* BiSb<sub>3</sub>Te<sub>6</sub> (Cm, monoclinic), sheet, number of layers: 2: PBE+D3 electron affinity 4.31 eV
* ordered GaP<sub>0.4</sub>As<sub>0.6</sub> (100) surface (Imm2, orthorhombic), 3.9 Å thick film: HSE06@PBE electron affinity 3.44 eV
* β-BrHfN (R-3m, rhombohedral), sheet, number of layers: 2: PBE+D3(BJ) electron affinity 4.19 eV
* MgCdZn2S4 (P3m1), (11-20) surface, 3.9 Å film: r2SCAN electron affinity 3.17 eV
* AlInN<sub>4</sub>Y<sub>2</sub> (11-20) surface (P3m1, trigonal), 9.0 Å thick film: RPBE electron affinity 2.09 eV
* CaO<sub>3</sub>Zr (11-20) surface (P3m1, trigonal), 3.5 Å thick film: PBE electron affinity 1.44 eV
* rock-salt MgO (001) surface, 12.8 Å thick film: PBE+D4 electron affinity 1.46 eV [lab value: MgO (Fm-3m): electron affinity 0.85 eV]
* WSeS, sheet: HSEsol (remark: doubtful) electron affinity 3.37 eV
* tetragonal SeTl (101) surface (I4/mcm, tetragonal), 8.1 Å thick film: PBE0@PBE electron affinity 3.56 eV
* rhombohedral Sb (R-3m), (0001) surface, 3.7 Å film: PBE electron affinity 4.21 eV
* ordered Hf<sub>0.5</sub>Zr<sub>0.5</sub>O<sub>2</sub> (100) surface (Pmmn, orthorhombic), 3.6 Å thick film: PBEsol electron affinity 2.51 eV
* orthorhombic GeN<sub>2</sub>Zn (010) surface, 9.6 Å thick film: LDA electron affinity 4.70 eV
* zinc-blende GaSb (110) surface (F-43m, cubic), 13.0 Å thick film: LDA electron affinity 4.14 eV [lab value: electron affinity 4.06 eV (single crystal, (110) face, photoelectric threshold minus gap)]
* GeO<sub>2</sub>, (001) film, film thickness ~9 Å: PBE electron affinity 6.54 eV
* BiSbSe<sub>2</sub>Te, sheet: HSE03 electron affinity 4.63 eV
* Ga<sub>2</sub>O<sub>3</sub> (11-20) surface (R-3, rhombohedral), 5.1 Å thick film: PBE+D3 electron affinity 5.08 eV [lab value: Ga2O3 (C2/m): electron affinity 4 eV]